## gas-phase reaction V(NEt2)4 → V(NEt2)3 + NEt2
a collision-limit estimate on PBE0-D3(BJ) results
remark: not checked against measurements
log10 of the upper limit to the high-pressure-limit rate constant (s⁻¹) at 200 °C: -8.8
log10 of the upper limit to the high-pressure-limit rate constant (s⁻¹) at 300 °C: -3.6
log10 of the upper limit to the high-pressure-limit rate constant (s⁻¹) at 400 °C: 0.0

## splitting of a free C<sub>2</sub>F<sub>5</sub>Cl molecule into neutral C<sub>2</sub>F<sub>5</sub> and Cl fragments, parent molecule: chloropentafluoroethane
CCSD(T)//ωB97X-D3(BJ) results
remark: not checked against measurements
bond dissociation energy at 0 K: 3.62 eV

## the gas-phase dissociative electron attachment e⁻ + AsEt2 → AsEt⁻ + C2H5
ωB97M-V//ωB97X-D3(BJ) results
remark: not checked against measurements
E<sub>th</sub> (thermochemical, 0 K): 1.64 eV

## monoclinic hafnium oxide (space group P2<sub>1</sub>/c), Ru<sub>Hf</sub> center, charge -2, atom: O with 3 Hf at 2.11 to 2.20 Å and 1 Ru at 2.34 Å, 2.3 Å from the defect
PBEsol ΔSCF on r²SCAN geometries results
remark: such values missed their lab check
oxygen 1s core-electron binding energy minus its value at the same site in the defect-free lattice: -0.84 eV
O 1s XPS chemical shift vs. the mean of all oxygen sites in the defect-free crystal: -0.60 eV

## amorphous indium gallium zinc oxide with an atomic ratio of In:Ga:Zn = 3:2:1, In atom (with a share of the trapped electrons; neighbours O at 2.16, 2.18, 2.21 and 2.37 Å; nearest metal In at 2.92 Å; 2.87 Å from the defect) at interstitial H (charge -1; as a hydroxyl; nearest metals Ga at 2.4 Å, In at 2.8 Å, In at 2.9 Å, In at 3.1 Å and Ga at 3.1 Å)
r²SCAN ΔSCF results
remark: not checked against measurements; a learned potential made the glass; metals trap two of the electrons, and in HSE06 such forms are almost never as stable as charge +1; includes a lasting rearrangement of the glass; without the cell's charged background, about 0.2 eV higher per unit of positive charge
In 3d BE shift vs. mean In BE of the defect-free film: -0.18 eV

## amorphous InGaZnO<sub>4</sub> with a low mass density of 5.24 g cm⁻³, O atom (of a hydroxyl; neighbours Zn at 2.11 Å (which has 4 O), In at 2.28 Å (6 O), In at 2.37 Å (6 O); H at 0.975 Å; 0.97 Å from the defect) at interstitial H (charge +1; as a hydroxyl; nearest metals Zn at 2.5 Å, Zn at 2.5 Å, In at 2.8 Å, In at 2.8 Å and Ga at 2.9 Å)
HSE06 ΔSCF on r²SCAN geometries results
remark: a learned potential made the glass; includes a lasting rearrangement of the glass; without the cell's charged background, about 0.2 eV higher per unit of positive charge
O 1s BE shift vs. mean O BE of the defect-free film: 1.49 eV

## rutile TiO<sub>2</sub> with 2 Ti replaced by Y and 1 oxygen vacancy in a supercell of 8 formula units, most stable of the arrangements considered, (001) epilayer, 0% equibiaxial strain, symmetry Imm2, ideal rutile lattice directions, a no longer than b
r²SCAN+rVV10 results
remark: not checked against measurements; undoped rutile TiO2 comes out much too soft; includes local shifts around the defects
polar displacement parallel to a averaged over titanium sites: 0.082 Å
average b-axis polar displacement of titanium atoms: 0.082 Å
average polar shift of Ti in the c direction: 0.000 Å
polarization estimated from nominal ionic charges: 10.5 μC/cm²

## amorphous TiO<sub>2</sub> with 4.1 OH per 100 Å² of surface, reaction Ru(C6H6)(chd) → Ru(C6H6)* + chd (Ru(C6H6)(chd) = (benzene)(1,3-cyclohexadiene)ruthenium), slab cell with a surface area of 1.46 nm²
optB88-vdW//r²SCAN+rVV10 results
remark: not checked against measurements; its electronic state is in doubt; one patch of a glass that a learned potential made; other bonds change too
energy of the separated products relative to the separated reactants: 1.42 eV

## wurtzite AlN with O on 6.25% of the anion sites and compensating vacancies on 2.08% of the cation sites, (0001) film at -1% biaxial strain, Al47N45O3 cell
r²SCAN+rVV10 results
density (ρ): 3.301 g/cm3
effective polar phonon frequency perpendicular to c: 695 cm⁻¹
effective polar optical phonon frequency parallel to the c axis: 617 cm⁻¹

## random hcp Ru0.833Ir0.167 alloy
DFT (r2SCAN) results
average Bader atomic charge of Ir: -0.35 e
average Bader atomic charge of Ru: 0.07 e

## amorphous SiBCN with 8% H (modelled as Si28B24N54C8H10), one H2O molecule
transition-state theory on rev-vdW-DF2 on r²SCAN+rVV10 geometries results
remark: not checked against measurements; the glass is a bond-switching model; may hold only below about 10^-3 Pa; for the intact gas, which may also react with the glass; may be too low, as a cell with no path isn't counted; uncertain by an order of magnitude or more; a real film may be far more permeable; in some cells what the saddle joins is unconfirmed, or the barrier is only a lower bound for its path, or a lower path may be missing, or the gas only turns or shifts at the saddle
log₁₀[P/(mol m⁻¹ s⁻¹ Pa⁻¹)] for the dilute gas at 25 °C, 4-cell median: -23.7

## tetragonal (P42/nmc) HfO2 with Ca on 6.25% of the cation sites and Mo on 6.25% of the cation sites, stress-free, one quasi-random Hf28Ca2Mo2O64 cell
DFT (LDA) results
remark: the same calculation in r2SCAN+rVV10 missed its lab check; the tetragonal cell is distorted, and is tetragonal only on average
total energy relative to the ferroelectric orthorhombic phase (Pca21): 8.8 meV per formula unit

## hexagonal ZnO (zinc oxide) (space group P6<sub>3</sub>mc), F substituting for O at the I2 intrinsic stacking fault on (0001), net charge +1 e
HSE06 on r²SCAN geometries results
remark: not checked against measurements
dopant segregation energy at the site closest to the fault plane, taken from the side of the polar fault with the lower dopant energy, negative values meaning segregation is favored: 0.051 eV
dopant segregation energy at the most favorable site near the fault, taken from the side of the polar fault with the lower dopant energy, negative values meaning segregation is favored: -0.012 eV

## thermal ALD of NiAl on Al/Ni-terminated NiAl(110) from Ni(CH2CHCH2)Cp, then AlI3, then H2, doses: 10 Pa for 2 s then 100 Pa for 10 s then 100 Pa for 10 s, with 5 s purges
a mean-field microkinetic model on r²SCAN+rVV10//rev-vdW-DF2 (worse than guessing on published processes) results
remark: this model missed its lab check; the model has no sink for the precursor's carbon, so any that stays limits growth
minimum ALD-window substrate temperature (50–400 °C scanned): 350 °C

## diamond(111) with one C–H bond at each surface C atom, band of the bend of CH bonded to three C (mixed with the motion of the slab's own bonds; 10 modes per cell) at the reacting site before the step C-H* + MoO2Cl2 → C-MoO2Cl* + HCl, A<sub>cell</sub> = 0.9 nm²
rev-vdW-DF2 results
intensity-weighted centroid of the harmonic frequencies: 1218 cm⁻¹

## gas-phase dissociative electron attachment e⁻ + HfCp(OMe)2 → HfCp(OMe)⁻ + OCH3
B2GP-PLYP-D3(BJ)//ωB97X-D3(BJ) results
remark: not checked against measurements; spin-contaminated
E<sub>th</sub> (thermochemical, 0 K): 4.86 eV

## Si dangling bond back-bonded to three Si atoms near the Al<sub>2</sub>O<sub>3</sub>/Si(001) interface, 0.9 Å into the Si from interface 1, the upper (001) face of Si against Al2O3, total charge +1, reaction: Si-H + H on an anion → bare Si + H2
HISS results
remark: one path at one site in one model; the same calculation in HSE06 missed its lab check
initial-state energy E<sub>IS</sub> referenced to an isolated neutral DB, H<sub>2</sub>(g) and a hole at the silicon valence band edge: -2.06 eV

## Si (silicon), (H<sub>i</sub> + Pd<sub>Si</sub>) complex, total magnetization (μB): 1 for q = 0, 0 for q = -1
DD-r²SCAN results
remark: the spin is unsure; one vibration describes it poorly; such values missed their lab check
Huang–Rhys factor in charge state 0, starting from the geometry of charge state -1: 5.6
effective phonon energy ħΩ in charge state 0, along the 0/-1 configuration coordinate: 29 meV
Huang–Rhys factor in charge state -1, starting from the geometry of charge state 0: 7.8
effective phonon energy ħΩ in charge state -1, along the 0/-1 configuration coordinate: 23 meV
photoluminescence linewidth at 0 K for recombination of a conduction-band electron with the defect in charge state 0: 0.10 eV
free-to-bound emission linewidth at 0 K (hole capture in charge state -1): 0.04 eV

## the reaction CH3N(CH3)CHCH(CH3)O* → CH3N(CH2)CHCH(CH3)O* + H* on Si-terminated NiSi2(111)
rev-vdW-DF2 results
remark: this method missed its lab check; no saddle was found on the path
maximum energy along the proposed reaction path, relative to the adsorbed reactant: 0.82 eV

## β-Si<sub>3</sub>N<sub>4</sub>(0001) terminated with 6.0 NH<sub>2</sub> and 6.0 NH groups per nm², reaction N-H* + N-Hf(NMe2)3* → (N)2Hf(NMe2)2* + HNMe2 (later ligand exchange; following N-H* + Hf(NMe2)4 → N-Hf(NMe2)3* + HNMe2; the grafted Hf is bonded to one NH and one NH2 of the surface), lateral cell area of 1.50 nm²
HSE06-D3(BJ)//r²SCAN+rVV10 results
remark: not checked against measurements
energy change of reaction, final state = separated products: 0.73 eV
E<sub>rxn</sub> to the isolated products, best site sampled: 0.31 eV
reaction energy to the adsorbed products, before desorption: 0.02 eV
E<sub>des</sub> (product): 0.72 eV

## aqueous-phase Ge–Ge cleavage reaction of Ge(OH)<sub>3</sub>-GeH<sub>3</sub> (a cluster model for Ge) with HF, 3 additional explicit H₂O, etchant at 1 mol L⁻¹, associative reaction path
B3LYP-D4/C-PCM results
remark: this method missed its lab check; ωB97M-V's barriers for Ge and SiGe are far above those from measured etch rates
ΔG at 25 °C from the lower to the upper of the two points defining the ωB97M-V barrier: 168.2 kJ mol⁻¹

## the gas-phase dissociation PtBr2(CO)2 → PtBr2(CO) + CO
PBE0-D3(BJ)//ωB97X-D3(BJ) results
remark: not checked against measurements
bond dissociation energy at 0 K: 1.83 eV

## dissociative electron attachment to gas-phase MoO(NH<sub>2</sub>) producing MoO⁻ and NH<sub>2</sub>
B2GP-PLYP-D3(BJ)//ωB97X-D3(BJ) results
remark: not checked against measurements; a ground state's spin is unsure
E<sub>th</sub> (thermochemical, 0 K): 3.02 eV

## monoclinic OsGe<sub>2</sub> (osmium digermanide) (space group C2/m), r2SCAN-optimized geometry with lattice parameters b < c < a
r²SCAN + spin-orbit coupling results
remark: its Fermi surface is small, so slight doping could change this greatly; it has a gap, or nearly one, in some functional, so may be no metal
⟨v<sub>F</sub>⟩: 2.25 ×10⁵ m/s

## AlN(10-10), with one F on each top Al and one H on each top N, after adsorbing 1.1 HF per nm², A = 0.93 nm² per surface cell
RPBE//r²SCAN+rVV10 results
ΔE<sub>vac</sub> vs. the unmodified surface (referenced to the potential deep in the slab): 0.03 eV

## Ta(CH<sub>3</sub>)<sub>2</sub>(NH<sub>2</sub>)Cl<sub>2</sub>_ad + H_ad → Ta(CH<sub>3</sub>)(NH<sub>2</sub>)Cl<sub>2</sub>_ad + CH<sub>4</sub>_ad on TaN(10-11) (ε phase, N-terminated)
harmonic transition-state theory on optB88-vdW//rev-vdW-DF2 results
remark: the same calculation in rev-vdW-DF2 missed its lab check on barriers
log10 of the forward rate constant in site⁻¹ s⁻¹ at 200 °C and unit coverages: -2.0
log10 of the forward rate constant in site⁻¹ s⁻¹ at 300 °C and unit coverages: 0.7
log10 of the forward rate constant in site⁻¹ s⁻¹ at 400 °C and unit coverages: 2.6
log10 of the reverse rate constant in s⁻¹ at 300 °C, per site at unit coverages: -1.5

## one Sn atom on a perfect, vacancy-free 1H-NbS<sub>2</sub> ML sheet (freestanding)
rev-vdW-DF2 results
remark: not checked against measurements
trans-sheet penetration energy barrier measured from the as-landed position: 5.37 eV

## the gas-phase dissociation MoCp2(OMe)2⁻ (rearranged) → MoCp(OMe)2⁻ + Cp
ωB97M-V//ωB97X-D3(BJ) results
remark: not checked against measurements; a ground state's spin is unsure
dissociation energy at 0 K: 2.31 eV

## gas-phase dissociation SnMe2(OMe)2⁺ → SnMe(OMe)2⁺ + CH3
ωB97M-V//ωB97X-D3(BJ) results
remark: not checked against measurements
dissociation energy at 0 K: 1.22 eV

## Ru(0001) with 4.0 O per nm² on its terrace, etch step *RuO + *O → RuO2(g) (the Ru is an adatom, and takes O from the terrace), 1.01 nm² cell
transition-state theory on r²SCAN+rVV10 results
remark: not checked against measurements; the products lie above the transition state
log10 of the rate coefficient for barrier crossing in s⁻¹ at 25 °C: 5.4
log10 of the rate coefficient for barrier crossing in s⁻¹ at 250 °C: 8.7
log10 of the rate coefficient for barrier crossing in s⁻¹ at 600 °C: 10.4

## Σ5 (210)[001] symmetric tilt grain boundary in β-Sn
DFT-PBEsol results
remark: not checked against measurements
work of separation per unit area: 1.00 J/m²

## SiOCN (amorphous, 11 at% H, model formula Si<sub>40</sub>O<sub>40</sub>N<sub>18</sub>C<sub>10</sub>H<sub>14</sub>), one He atom, transition state of the bottleneck hop in one glass model, through a ring of 9 Si, 6 N and 3 O, centred 1.66 Å from the closest atom of the undistorted host, tightest contact 1.85 Å from guest He to host H
r²SCAN+rVV10 results
remark: the glass is a bond-switching model
net Bader charge of the helium atom: -0.02 e
maximum atomic displacement of the glass: 0.25 Å
host strain energy: 0.03 eV